r2SCAN run on Na₂ZnSiO₄ in Pc, (0 1 0) face finished: adsorption energy of whole CH4 in r2SCAN = -0.17 eV
r2SCAN run on alpha-ThSi₂, (0 0 1) face finished: adsorption energy of whole CH4 in r2SCAN = -0.07 eV
r2SCAN run on HfNi5Pt5ZnAl8 in I-4, (120) surface finished: adsorption energy of whole CH4 in r2SCAN = -0.36 eV
r2SCAN run on RhVO₄ in Cmcm, (0 1 1) face finished: adsorption energy of whole CH4 in r2SCAN = -0.53 eV
r2SCAN run on La₃InTe₂ in Cmcm, (0 1 0) face finished: adsorption energy of whole CH4 in r2SCAN = -0.15 eV
r2SCAN run on Ba₂Mg₂Bi₃ in C2/m, (1 0 0) face finished: adsorption energy of whole CH4 in r2SCAN = -0.16 eV
r2SCAN run on ScPtIn in P-62m, (11-21) surface finished: adsorption energy of whole CH4 in r2SCAN = -0.20 eV
r2SCAN run on Ta₄Fe₃ in P6/mmm, (0001) face finished: adsorption energy of whole CH4 in r2SCAN = -0.17 eV
r2SCAN run on Th₃Rh₃Sb₄ in I4̄3d, (1 1 0) face finished: adsorption energy of whole CH4 in r2SCAN = -0.28 eV
r2SCAN run on MgAl₂SiN₄ in Pc, (0 1 0) face finished: adsorption energy of whole CH4 in r2SCAN = -0.22 eV
r2SCAN run on TaGa₂Al in I4/mmm, (1 1 2) face finished: adsorption energy of whole CH4 in r2SCAN = -0.11 eV
r2SCAN run on Sc₅Si₆ in Cmmm, (0 1 0) face finished: adsorption energy of whole CH4 in r2SCAN = -0.17 eV
r2SCAN run on Rh5Ru2O12 in P-1, (001) surface finished: adsorption energy of whole CH4 in r2SCAN = -0.17 eV
r2SCAN run on Sr₂NF in Pnma, (1 0 1) face finished: adsorption energy of whole CH4 in r2SCAN = -0.15 eV
r2SCAN run on Hf₆C₅O in C2/m, (1 3 1) face finished: adsorption energy of whole CH4 in r2SCAN = -0.15 eV
r2SCAN run on Mg₄Rh₇As₆ in Im3̄m, (1 1 1) face finished: adsorption energy of whole CH4 in r2SCAN = -0.11 eV
r2SCAN run on Ti₂Ir₂SnTe in P4̄m2, (1 1 2) face finished: adsorption energy of whole CH4 in r2SCAN = -0.30 eV
r2SCAN run on Sr₂Ti₂Sb₂OF₂ in I4/mmm, (1 0 3) face finished: adsorption energy of whole CH4 in r2SCAN = -0.22 eV
r2SCAN run on Lu₂Ni₂In in Cmmm, (0 1 0) face finished: adsorption energy of whole CH4 in r2SCAN = -0.11 eV
r2SCAN run on La8(CN2)3N6 in P-31m, (2-1-12) surface finished: adsorption energy of whole CH4 in r2SCAN = -0.16 eV
r2SCAN run on Ca2ThB6C6 in Pbam, (001) surface finished: adsorption energy of whole CH4 in r2SCAN = -0.25 eV
r2SCAN run on ZnGa₅HfN₇ in Cm, (0 1 0) face finished: adsorption energy of whole CH4 in r2SCAN = -0.53 eV
r2SCAN run on MgB₂C₂ in Pbcm, (0 0 1) face finished: adsorption energy of whole CH4 in r2SCAN = -0.29 eV
r2SCAN run on Ca3ZrTi2N6 in Pmmn, (001) surface finished: adsorption energy of whole CH4 in r2SCAN = -0.23 eV